Computed values

## monoclinic Ag$_6$Cu$_2$F$_{32}$K$_5$Tb (space group P2)
an optimally tuned hybrid (PBE-based) results
remark: 4f levels left out
calculated excess of the least direct gap over the band gap, by the optimally tuned hybrid: 0.00 eV
tuned share of exact exchange at short range: 35.8 %
spread of the Wannier function that it's tuned on: 0.54 Å²